DFT results

Ag4CuIn intermetallic (space group P3m1); PBEsol; elastic stiffness coefficient c33: 169.2 GPa; elastic stiffness coefficient c44: 36.13 GPa; polycrystalline Poisson's ratio ν (Hill average): 0.404; polycrystalline longitudinal sound velocity: 3.671 km s⁻¹; S-wave velocity of the polycrystalline material: 1.472 km s⁻¹; ΘD (elastic): 193.8 K
Ca2MnN3 (calcium manganese nitride) (space group P-1), (001) facet, thickness t = 5.8 Å; PBEsol+SOC; electron affinity: 2.73 eV